r2SCAN+rVV10 predicts that ScOCl in Pmmn has a theoretical Kane energy at the minimum direct band gap of 0.60 eV.
rev-vdW-DF2 gives YPt2Te6 in P-3m1 a theoretical E_gap of 0.0 eV.
r2SCAN, at 0 K, by one route gives NaBiTi₂O₆ in R3 a spontaneous polarization of 83.4 μC/cm². Measurements on Bi0.5Na0.5TiO3 (alloy, rhombohedral perovskite, R3c) find a spontaneous polarisation of 40 μC/cm² (298 K, approximate).
PBEsol predicts that Y₂NiTe₆ in Amm2 has a theoretical density of 6.97 g/cm³ and a DOS(EF) of 0.38 per eV per atom.
HSE06 gives Rb₂PbF₆ in P31c a theoretical direct band gap of 5.65 eV and a theoretical band gap with SOC of 5.63 eV.
DD-r2SCANH with spin-orbit coupling predicts that Tl₃(BH₄)Cl₂ in P3m1 has a theoretical E_gap of 4.1 eV.
r2SCAN+rVV10 predicts that Cs₂NaYH₆ in Fm3̄m has a net magnetization of 0.0 Bohr magnetons per atom.
r2SCAN+rVV10 predicts that BaPoO₃ in P2₁/m has a net magnetization of 0.0 Bohr magnetons per atom.
PBEsol gives ZrTaCN in P4/mmm a room-temperature resistivity of 16 micro-ohm cm.
r²SCAN gives Tc3As7 in Im-3m a net magnetization of 0.0 Bohr magnetons per atom.
r²SCAN predicts that LaZnPO in P3m1 has a theoretical direct band gap of 1.54 eV. When LaZnPO (P4/nmm) is measured, the band gap is 1.5 eV (approximate).
r²SCAN gives BiGaO₄ in Cmmm a volume of 12 Å^3/atom.
r2SCAN+rVV10 gives dolomite-type MgSn(BO₃)₂ a theoretical density of 4.56 g/cm³, an energy relative to competing phases of -30 meV per atom and a cohesive energy Ec of 6.07 eV atom⁻¹.
r2SCAN+rVV10 gives AlVO₄ in Cmcm (remark: without LO-TO splitting) an ω_max(Γ) of 990 1/cm.
r²SCAN gives Zn₃SeS₂ in Cmc2₁ an electron band mass of 0.18 m_0.
r²SCAN gives NaLaPdO₃ in C2/m a theoretical E_gap of 0.8 eV.